Simulation summary

Crystal  Case  Method  Remark  E(segregated) − E(most stable site in bulk CuAl2) [eV]
interstitial C at the asymmetric 31° grain boundary (-5 -3 4)/(-3 2 1) in θ-CuAl2  site ranked 13 of 95 from the most stable by a learned potential, 0.91 solute atoms per nm²  PBEsol  not checked against measurements  -0.08